Task: estimate the rev-vdW-DF2 result for a 4-layer stack of InSe in AbbA BccB AbbA BccB stacking (sites labeled bottom to top, uppercase for anions, carriers induced equally by top and bottom gates, Fermi-Dirac occupations at 300 K, frozen geometry) (remark: not checked against measurements).
Answer: fraction of the doped electrons in layer 1 from the bottom at n = 0.3×10¹³ cm⁻² 0.23, fraction of the doped electrons in layer 2 from the bottom at n = 0.3×10¹³ cm⁻² 0.28, fraction of the doped electrons in layer 3 from the bottom at n = 0.3×10¹³ cm⁻² 0.26, fraction of the doped electrons in layer 4 from the bottom at n = 0.3×10¹³ cm⁻² 0.23, fraction of the doped electrons in layer 1 from the bottom at n = 1×10¹³ cm⁻² 0.23 and fraction of the doped electrons in layer 2 from the bottom at n = 1×10¹³ cm⁻² 0.28

Q: What does r2SCAN+rVV10 give for double-layer WSSe with AbA BcB stacking order and Se-terminated outer surfaces (planes Se, W, S, S, W, Se) (sites labeled bottom to top, uppercase for anions, carriers induced equally by top and bottom gates, Fermi-Dirac occupations at 300 K, frozen geometry) (remark: not checked against measurements)?
A: The fraction of the doped electrons in layer 1 from the bottom at n = 0.3×10¹³ cm⁻² is 0.74, the fraction of the doped electrons in layer 2 from the bottom at n = 0.3×10¹³ cm⁻² is 0.26, the fraction of the doped electrons in layer 1 from the bottom at n = 1×10¹³ cm⁻² is 0.65, the fraction of the doped electrons in layer 2 from the bottom at n = 1×10¹³ cm⁻² is 0.35, the fraction of the doped electrons in layer 1 from the bottom at n = 3×10¹³ cm⁻² is 0.57 and the fraction of the doped electrons in layer 2 from the bottom at n = 3×10¹³ cm⁻² is 0.43.

Q: What does rev-vdW-DF2 give for a 4-monolayer-thick WSe2 film stacked AbA/BcB/AbA/BcB from bottom to top (sites labeled bottom to top, uppercase for anions, carriers induced equally by top and bottom gates, Fermi-Dirac occupations at 300 K, frozen geometry) (remark: not checked against measurements)?
A: The fraction of the doped electrons in layer 1 from the bottom at n = 0.3×10¹³ cm⁻² is 0.17, the fraction of the doped electrons in layer 2 from the bottom at n = 0.3×10¹³ cm⁻² is 0.30, the fraction of the doped electrons in layer 3 from the bottom at n = 0.3×10¹³ cm⁻² is 0.39, the fraction of the doped electrons in layer 4 from the bottom at n = 0.3×10¹³ cm⁻² is 0.15, the fraction of the doped electrons in layer 1 from the bottom at n = 1×10¹³ cm⁻² is 0.19 and the fraction of the doped electrons in layer 2 from the bottom at n = 1×10¹³ cm⁻² is 0.29.

Task: estimate the DFT-LDA result for an antiparallel PtSe2 homobilayer with the stacking sequence AbC AcB (sites labeled bottom to top, uppercase for anions, carriers induced equally by top and bottom gates, Fermi-Dirac occupations at 300 K, frozen geometry) (remark: not checked against measurements).
Answer: fraction of the doped electrons in layer 1 from the bottom at n = 0.3×10¹³ cm⁻² 0.46, fraction of the doped electrons in layer 2 from the bottom at n = 0.3×10¹³ cm⁻² 0.54, fraction of the doped electrons in layer 1 from the bottom at n = 1×10¹³ cm⁻² 0.46, fraction of the doped electrons in layer 2 from the bottom at n = 1×10¹³ cm⁻² 0.54, fraction of the doped electrons in layer 1 from the bottom at n = 3×10¹³ cm⁻² 0.45 and fraction of the doped electrons in layer 2 from the bottom at n = 3×10¹³ cm⁻² 0.55